{"compound": "α-cristobalite SiO₂(101) surface with 4.9 single silanol groups per nm²", "system": "C atom (bonded to 3 H and C; one of 4 alike) of intact adsorbed Ti(OEt)4, areal coverage of 0.61 per square nanometer", "method": "PBEsol ΔSCF on r2SCAN+rVV10 geometries", "remark": "not checked against measurements", "core-level C 1s binding-energy shift (relative to C bonded to 3 H and C in gaseous Ti(OEt)4) [eV]": -0.40}